Simulation summary

We ran r²SCAN on Sc2Pt2Al3Ge [No. 8] and found that its real part of the dielectric function at 633 nm is 1.0 and its Im(ε) at 633 nm is 22. When PtAu2Zn6 [No. 69] is calculated with r²SCAN, the real part of the dielectric function at 633 nm is -16 and the Im(ε) at 633 nm is 15. When CaNi2Zn9 [No. 191] is calculated with r²SCAN, the real part of the dielectric function at 633 nm is -0.56 and the Im(ε) at 633 nm is 21. We ran r²SCAN on Sc3Pd2Zn3 [No. 189] and found that its real part of the dielectric function at 633 nm is -5.6 and its Im(ε) at 633 nm is 15.